Simulation summary

1. rhombohedral F₆PdRu (No. 148), point defect Cr_Ru, substitution level 1/4: PBEsol mean density of states in a window of roughly ±0.4 eV centred on E_F 0.573 states/eV per atom, spin polarization ratio near the Fermi energy -27.99 %, net spin magnetisation per cell 1.392 μ_B, max. atomic spin moment m_s 1.915 μ_B
2. delafossite AgAlO₂ (No. 166): r²SCAN lowest photon energy hν with α ≥ 10 μm⁻¹ 3.351 eV, 589 nm reflectivity 17.63 %, refractive index n (λ = 589 nm) 2.448, extinction coefficient κ (λ = 589 nm) 0.000, refractive index n (λ = 193 nm) 0.954, extinction coefficient κ (λ = 193 nm) 1.124
3. Ca6LaTe8 (I4/mmm), neutral La interstitial, 30-atom cell, from the pure elements: r²SCAN+SOC (remark: doubtful: it includes the strain energy of another functional's geometry) formation enthalpy -4.79 eV
4. rock-salt InP (Fm-3m), Fe substituting for In, 25% Fe: r²SCAN unit-cell parameter a 5.424 angstrom, average distance from the dopant site to its 6 nearest neighbors 2.727 angstrom, relative change in mean atomic volume -3.751 %
5. InCrO2 (R-3m), (11-20) surface, 6.0 Å film: PBEsol theoretical band gap 0.00 eV
6. tetragonal Al₃Ni₂Pd(101) surface (No. 123), 11.1 Å thin film: PBEsol surface energy 2.19 J/m²
7. V10Mn (C2/m), (100) surface, 20.6 Å film: OFR2 E_vac − E_F 3.86 eV
8. orthorhombic Al₃Ga₄P₇ (No. 44), point defect v_Al[0] (site 2 of 2), 28-site supercell, all Δμ = 0 relative to the elemental phases: SevenNet-0 (machine-learned potential) formation enthalpy 3.52 eV
9. chalcopyrite CuGaS2, B substituting for Cu, 1 in 8: HSE06 (remark: doubtful: it includes the strain energy of another functional's geometry) substitution energy 4.21 eV
10. triclinic At₄Hf (No. 2), point defect Bi_Hf, substitution level 1/6: PBEsol (remark: doubtful: it includes the strain energy of another functional's geometry) substitution energy 2.43 eV
11. 1T-PtS₂ (No. 164), point defect Be_Pt, substitution level 1/9: r²SCAN+rVV10 unit-cell parameter a 3.544 angstrom, lattice parameter c 4.926 angstrom, average distance from the dopant site to its 6 nearest neighbors 2.325 angstrom
12. Ti4Co5Cu (P4/mmm): PBEsol bulk modulus 197 GPa
13. monoclinic Cd₅SSe₂Te₂(010) surface (No. 8), 6.6 Å thin film: HISS CBM depth below vacuum 3.64 eV
14. monoclinic AlMo₆Ti₂(100) surface (No. 12), 12.1 Å thin film: PBEsol E_vac − E_F 3.71 eV
15. orthorhombic Ba₂CuO₃ (No. 71): HSE06 mean density of states in a window of roughly ±0.4 eV centred on E_F 0.100 states/eV per atom
16. Ca2Mg5As3N2 (I4/mmm), neutral Ca vacancy, 24-atom cell, from the pure elements: HSE06 (remark: doubtful: it includes the strain energy of another functional's geometry) formation enthalpy 5.41 eV
17. cubic AgAlLaY (No. 216): r²SCAN unit-cell parameter a 7.489 angstrom
18. orthorhombic ordered Sn₁.₅Ge₂.₅C(010) surface (No. 44), 7.7 Å thin film: r²SCAN mean density of states in a window of roughly ±0.2 eV centred on E_F 0.327 states/eV per atom
19. hexagonal Ir(0001) surface (No. 194), 15.5 Å thin film: HSE06 E_vac − E_F 5.76 eV; vs lab value: Ir (Fm-3m): work function 5.67 eV (one particular crystal face)
20. orthorhombic Bi₂O₅Si (No. 36), point defect Ti_Bi, substitution level 1/8: HSE06 unit-cell parameter a 15.38 angstrom, lattice constant b 5.505 angstrom, lattice parameter c 5.354 angstrom, average distance from the dopant site to its 6 nearest neighbors 2.206 angstrom, relative change in mean atomic volume 0.570 %
21. monoclinic Mo₃Na₂O₁₆Te₃ (No. 5), point defect v_O[0] (site 1 of 8), 24-site supercell, all Δμ = 0 relative to the elemental phases: r²SCAN formation enthalpy 3.11 eV
22. tetragonal CrZn₆ (No. 139): optPBE-vdW mean density of states in a window of roughly ±0.4 eV centred on E_F 0.455 states/eV per atom, max. atomic spin moment m_s 1.664 μ_B
23. trigonal Al₃PdSc₃Si₂ (No. 157): HSEsol mean density of states in a window of roughly ±0.4 eV centred on E_F 0.323 states/eV per atom
24. monoclinic Au₅Pd₇(100) surface (No. 12), 6.4 Å thin film: PBEsol E_vac − E_F 5.35 eV